First-principles data

Within DFT (PBE), AgCu3Ni2Sn2 (No. 6) (+1% (001) biaxial strain) is found to have a density of electronic states g(E) within roughly 0.2 eV on either side of the Fermi level of 0.433 states/eV per atom. Within DFT (r2SCAN), CrCuO4Sr2 (No. 123) (remark: not the ground state) is found to have a density of electronic states g(E) within roughly 0.2 eV on either side of the Fermi level of 0.310 states/eV per atom, a spin polarization near the Fermi level of 77.31 % and a maximum local spin moment of 3.353 μ_B. Ti4CoAlN2 (P-6m2) (at 1.5 GPa) was studied in DFT (r2SCAN), where its density of electronic states g(E) within roughly 0.2 eV on either side of the Fermi level equals 0.724 states/eV per atom. BaO3W (No. 221) was studied in MS2, where its density of electronic states g(E) within roughly 0.2 eV on either side of the Fermi level equals 0.343 states/eV per atom. MoReTe4 (No. 187) was studied in DFT (PBEsol), where its density of electronic states g(E) within roughly 0.2 eV on either side of the Fermi level equals 0.570 states/eV per atom, its spin polarization near the Fermi level equals 26.64 % and its maximum local spin moment equals 0.544 μ_B. Within DFT (PBE), Al3Co2Mn3 (No. 187) (with the lattice vectors of Mn3Ir2Al3) is found to have a density of electronic states g(E) within roughly 0.2 eV on either side of the Fermi level of 0.455 states/eV per atom, a spin polarization near the Fermi level of 36.14 % and a maximum local spin moment of 3.423 μ_B. Within DFT (PBEsol), HfN2W (No. 187) (at 2 GPa) is found to have a density of electronic states g(E) within roughly 0.2 eV on either side of the Fermi level of 0.309 states/eV per atom and a ⟨v_F⟩ of 2.859 10⁵ m/s. Ni7Ru (No. 225) was studied in AM05 (remark: doubtful), where its density of electronic states g(E) within roughly 0.2 eV on either side of the Fermi level equals 1.813 states/eV per atom. fluorite-type PtSn2 (Fm-3m) was studied in DFT (r2SCAN), where its density of electronic states g(E) within roughly 0.2 eV on either side of the Fermi level equals 0.317 states/eV per atom and its ⟨v_F⟩ equals 9.382 10⁵ m/s. Within DFT (PBEsol), CeMg2Si2-type As2BaPd2 is found to have a density of electronic states g(E) within roughly 0.2 eV on either side of the Fermi level of 0.428 states/eV per atom, a direction-averaged Drude plasma frequency of 4.087 eV, an ab-plane unscreened plasma frequency of 4.452 eV, an intraband plasma energy for polarisation parallel to the c axis of 3.235 eV, an orientation-averaged ρλ product of 21.13 10⁻¹⁶ Ω m² and a (ρλ)_ab of 17.63 10⁻¹⁶ Ω m². Within WC, CaAgZn (C2/m) (-1.5% biaxial strain in the (001) plane) is found to have a density of electronic states g(E) within roughly 0.2 eV on either side of the Fermi level of 0.549 states/eV per atom, a ΔE vs. the undeformed cell of 3.450 meV atom⁻¹ and an average of the two in-plane principal stresses (tension taken as positive) of -1.699 GPa. Within DFT (PBE), CoNiSi2 (No. 4) is found to have a density of electronic states g(E) within roughly 0.2 eV on either side of the Fermi level of 0.408 states/eV per atom. Within WC, CN2NbW2 (No. 8) is found to have a density of electronic states g(E) within roughly 0.2 eV on either side of the Fermi level of 0.304 states/eV per atom. Within DFT (PBEsol), LaNbS4 (No. 119) (at 3 GPa) (remark: doubtful) is found to have a density of electronic states g(E) within roughly 0.2 eV on either side of the Fermi level of 0.127 states/eV per atom. Within DFT (PBEsol), SSe3Zn4 (No. 25) is found to have a density of electronic states g(E) within roughly 0.2 eV on either side of the Fermi level of 0.155 states/eV per atom. 3R-tantalum disulfide (at 2 GPa) was studied in DFT (LDA), where its density of electronic states g(E) within roughly 0.2 eV on either side of the Fermi level equals 0.744 states/eV per atom and its ⟨v_F⟩ equals 2.949 10⁵ m/s. CoPt2Si6 (No. 139) was studied in DFT (LDA), where its density of electronic states g(E) within roughly 0.2 eV on either side of the Fermi level equals 0.168 states/eV per atom. Within DFT (PBEsol), CCdGeO (No. 160) is found to have a density of electronic states g(E) within roughly 0.2 eV on either side of the Fermi level of 0.452 states/eV per atom and a ⟨v_F⟩ of 3.151 10⁵ m/s. IrCo2NiPt4 (P4/mmm) was studied in DFT (r2SCAN), where its density of electronic states g(E) within roughly 0.2 eV on either side of the Fermi level equals 0.707 states/eV per atom, its spin polarization near the Fermi level equals -23.76 % and its maximum local spin moment equals 2.119 μ_B. orthorhombic nickel germanide (No. 62) (uniaxial [100] strain of +0.8%) was studied in DFT (PBEsol), where its density of electronic states g(E) within roughly 0.2 eV on either side of the Fermi level equals 0.299 states/eV per atom, its ΔE vs. the undeformed cell equals 0.306 meV atom⁻¹ and its uniaxial stress (+ tensile, − compressive) equals 1.222 GPa. Be5Sc (No. 191) (-1.5% (0001) biaxial strain) was studied in DFT (LDA), where its density of electronic states g(E) within roughly 0.2 eV on either side of the Fermi level equals 0.282 states/eV per atom, its ΔE vs. the undeformed cell equals 3.830 meV atom⁻¹ and its average of the two in-plane principal stresses (tension taken as positive) equals -4.276 GPa. CoO3P (No. 99) (at 5 GPa) was studied in DFT (PBEsol), where its density of electronic states g(E) within roughly 0.2 eV on either side of the Fermi level equals 0.498 states/eV per atom. BaNb2O6Sr (No. 225) was studied in DFT (LDA), where its density of electronic states g(E) within roughly 0.2 eV on either side of the Fermi level equals 0.239 states/eV per atom, its shear modulus (VRH average) equals 96.33 GPa, its aggregate Young's modulus Y (VRH) equals 249.5 GPa, its polycrystalline Poisson's ratio ν (Hill average) equals 0.295, its longitudinal sound velocity v_l (polycrystalline) equals 7.138 km s⁻¹ and its S-wave velocity of the polycrystalline material equals 3.848 km s⁻¹. Within DFT (PBEsol), HfIn (No. 62) is found to have a density of electronic states g(E) within roughly 0.2 eV on either side of the Fermi level of 0.600 states/eV per atom. VO2 (I41/amd) was studied in DFT (PBEsol), where its density of electronic states g(E) within roughly 0.2 eV on either side of the Fermi level equals 0.626 states/eV per atom and its spin polarization near the Fermi level equals 94.71 %. CHfN2Zr2 (No. 44) was studied in revPBE, where its density of electronic states g(E) within roughly 0.2 eV on either side of the Fermi level equals 0.276 states/eV per atom. antiperovskite AlCGd3 (+1% (001) biaxial strain) was studied in revPBE, where its density of electronic states g(E) within roughly 0.2 eV on either side of the Fermi level equals 0.512 states/eV per atom, its spin polarization near the Fermi level equals -27.45 % and its maximum local spin moment equals 7.211 μ_B. γ-Nb4N3 (I4/mmm) (+2% biaxial strain in the (001) plane) was studied in PW91, where its density of electronic states g(E) within roughly 0.2 eV on either side of the Fermi level equals 0.421 states/eV per atom. Within DFT (PBEsol), La2CuIn (P4/mmm) is found to have a density of electronic states g(E) within roughly 0.2 eV on either side of the Fermi level of 1.156 states/eV per atom and a ⟨v_F⟩ of 2.572 10⁵ m/s. Within WC, Mo2P4TaW (No. 187) is found to have a density of electronic states g(E) within roughly 0.2 eV on either side of the Fermi level of 0.815 states/eV per atom. Within rSCAN, fcc silver is found to have a density of electronic states g(E) within roughly 0.2 eV on either side of the Fermi level of 0.257 states/eV per atom and a ⟨v_F⟩ of 14.71 10⁵ m/s. AlNbTe2 (P-3m1) was studied in DFT (PBEsol), where its density of electronic states g(E) within roughly 0.2 eV on either side of the Fermi level equals 0.385 states/eV per atom and its ⟨v_F⟩ equals 3.749 10⁵ m/s.